DFT results

crystal	system	functional	remark	result
amine-functionalized monoclinic HfO2(001) bearing 3.8 bridging NH2 and 3.8 bridging OH groups per square nanometer	bis(ethylcyclopentadienyl)ruthenium adsorbed, 1.06 nm² cell	HSE06-D3(BJ)//r²SCAN+rVV10	not checked against measurements; crowded by its periodic images; the slab has a lower form	molecular adsorption energy (negative if bound) -1.20 eV
Cu (111), bare	tris(dimethylamino)silane adsorbed on a full inhibitor layer of butanethiol (bound by BuSH → C4H9S* + ½ H2; 6.1 per nm²), less one molecule per cell,, 1.48 nm² cell	rev-vdW-DF2//r²SCAN+rVV10	not checked against measurements	molecular adsorption energy (negative if bound) -0.43 eV
clean (100)-oriented TiN surface	reaction [C6H13S]* + Mo(CO)6 → [C6H13S]Mo(CO)5* + CO at a full inhibitor layer of hexanethiol (bound by HexSH → C6H13S* + ½ H2; 5.6 per nm²), less one molecule per cell,, 1.78 nm² cell, gas at 10 Pa	transition-state theory on optB88-vdW//r²SCAN+rVV10	not checked against measurements; a higher saddle may lie on the way; from a constrained structure, not a true saddle; other bonds change too; with estimated vibrations	log10 of the rate constant of the reverse reaction in s⁻¹ at 250 °C 9.0
Co (0001), bare	(2,4-dimethylpentadienyl)(ethylcyclopentadienyl)ruthenium adsorbed, 0.84 nm² cell	transition-state theory on r²SCAN+rVV10	a lower, reacted state exists	Arrhenius E_des for intact molecular desorption at 250 °C 1.19 eV; log10 of the frequency factor for molecular desorption in s⁻¹ at 250 °C 17.6; common logarithm of k_des in s⁻¹ for the molecularly adsorbed species leaving intact at 150 °C 3.3; common logarithm of k_des in s⁻¹ for the molecularly adsorbed species leaving intact at 250 °C 6.1; common logarithm of k_des in s⁻¹ for the molecularly adsorbed species leaving intact at 350 °C 7.9; common logarithm of k_des in s⁻¹ for the molecularly adsorbed species leaving intact at 450 °C 9.2
wurtzite CoO(0001) with 5.7 bridging OH per nm² (a model of native cobalt oxide)	full inhibitor layer of ethanol (bound by EtOH + OH* → C2H5O* + H2O), 1.40 nm² cell, 5.7 molecules per nm²	optB88-vdW//r²SCAN+rVV10	r2SCAN+rVV10 missed its lab check on layers' densities and losses; this method nearly closes the oxide's gap	average reaction energy per molecule -0.15 eV
amorphous MoO3 with 4.1 OH per nm² (a model of molybdenum's native oxide)	bis(ethylcyclopentadienyl)ruthenium adsorbed on a full inhibitor layer of butylphosphonic acid (bound by BuPO3H2 + OH* → PC4H10O3* + H2O; 3.4 per nm²), 1.46 nm² cell	rev-vdW-DF2//r²SCAN+rVV10	not checked against measurements; one patch of a glass that a learned potential made	molecular adsorption energy (negative if bound) -0.72 eV
amorphous SiO2 with 4.1 OH/nm²	bis(1-dimethylamino-2-propoxo)copper adsorbed on a full inhibitor layer of (dimethylamino)trimethylsilane (bound by SiMe3(NMe2) + H* → SiC3H9* + C2H7N; 2.8 per nm²), less one molecule per cell,, 1.45 nm² cell, gas at 10 Pa	transition-state theory on r²SCAN+rVV10	not checked against measurements; one patch of a glass that a learned potential made; the slab has a lower form; with estimated vibrations	log10 of the equilibrium fractional coverage of the molecular (non-dissociated) precursor state at 250 °C, ignoring its reactions -5.3
Ru (0001), bare	reaction [C2H4S2]H* + Hf(NMe2)4 → [C2H4S2]Hf(NMe2)3* + HNMe2 (Hf(NMe2)4 = tetrakis(dimethylamido)hafnium) at a full inhibitor layer of 1,2-ethanedithiol (bound by ethanedithiol → C2H5S2* + ½ H2; 3.2 per nm²), less one molecule per cell,, 1.57 nm² cell	rev-vdW-DF2//r²SCAN+rVV10	not checked against measurements	ΔE‡ relative to the separated reactants -0.61 eV; activation barrier relative to the adsorbed state 0.34 eV; energy change of reaction from isolated reactants to adsorbed products -1.77 eV; E(separated products) − E(separated reactants) -1.28 eV